[DD-PBE0] interstitial H in amorphous InGaZnO4, mean over samples (remark: a learned potential made the glass; not checked against measurements): thermodynamic transition level (+1/-1) below EC (most favorable site per charge state, only hydride configurations at q = -1) = -0.45 eV
[r²SCAN+rVV10//rev-vdW-DF2] elementary step Ta(C2H5)Cl4* + * → TaCl4* + C2H5* on Al-terminated Al3Ta(110) (remark: the same calculation in rev-vdW-DF2 missed its lab check): activation energy from the adsorbed reactant = 0.63 eV
[harmonic transition-state theory on rev-vdW-DF2] cleavage of CH2C* into CH2* and adsorbed carbon on θ-CuAl2(001) terminated by Al (remark: this method missed its lab check on barriers): log10(kf/s⁻¹) at 200 °C = -4.7, log10(kf/s⁻¹) at 300 °C = -1.6, log10(kf/s⁻¹) at 400 °C = 0.6, lg(k_rev/s⁻¹) at 300 °C, site-normalised, unit coverages = -2.9
[B2GP-PLYP-D3(BJ)//ωB97X-D3(BJ)] e + MnOF → F + MnO+ + 2e (dissociative ionization, gas phase) (remark: not checked against measurements): reaction threshold energy from thermochemistry at 0 K = 13.39 eV